First-principles data

Within DFT (r2SCAN), Pd at the Σ13 (510)[001] symmetric tilt grain boundary in bcc Mo (most stable site, one solute atom per 0.76 nm²) is found to have a shortest Pd-Mo distance from the solute of 2.88 Å, a Bader partial charge of the Pd impurity atom of -0.71 e and a Pd solute Voronoi volume of 19.2 Å³.